DFT results

We ran PBE0-D3(BJ) on the gas-phase reaction Ca(OAc)2 → Ca(OAc) + OAc and found that its Ca-O internuclear distance to the outgoing ligand in the undissociated reactant is 2.265 Å, its Wiberg-Mayer bond order to the leaving group (total) is 0.32, its Bader charge of the leaving ligand in the reactant is -0.83 e and its electronic dissociation energy to frozen fragments is 556 kJ mol⁻¹.